Calculated properties

When V4AlC2 in Cmcm is calculated with DFT-r2SCAN, the abs. cross section per particle volume (small sphere in water, 400–700 nm) is 13 μm²/μm³ and the abs. cross section per particle volume (small sphere in water, 700–1350 nm) is 5.1 μm²/μm³.
When LiCuMn2O6 in Cm is calculated with r2SCAN+U, the magnitude of the Cu quadrupole coupling constant is 79.0 MHz and the frequency of the uppermost Cu NQR line is 40.0 MHz.
When NaIn4F12 in I4/mmm is calculated with DFT-r2SCAN, the average volume per atom is 16 Å³ per atom.
We ran r2SCAN+rVV10 on La8As3Se4S in R-3m and found that its abs. cross section per particle volume (small sphere in water, 400–700 nm) is 10 μm²/μm³ and its abs. cross section per particle volume (small sphere in water, 700–1350 nm) is 27 μm²/μm³.
We ran r2SCAN+rVV10 on La4SiPTe2 in P2/m and found that its mean La Bader volume is 23.9 Å³, its mean Si Bader volume is 36.6 Å³, its mean P Bader volume is 34.2 Å³ and its mean Te Bader volume is 42.6 Å³.
We ran DFT-r2SCAN on MoMnIrGe in F-43m and found that its heat of formation is -0.2 eV per atom.
When RbInZrF6 in P-31c is calculated with DFT-r2SCAN, the magnitude of the In quadrupole coupling constant is 66.6 MHz, the frequency of the uppermost In NQR line is 11.1 MHz, the V_zz(Zr) is 2.96 ×10²¹ V/m², the quadrupole asymmetry parameter for zirconium is 0.00, the magnitude of the Zr quadrupole coupling constant is 12.6 MHz and the frequency of the uppermost Zr NQR line is 3.78 MHz.
We ran DFT-r2SCAN on MgCoGa4 in Pmma and found that its ε_2 at 3 eV excluding the intraband (Drude) term is 29 and its ε_2 at 5 eV excluding the intraband (Drude) term is 8.0.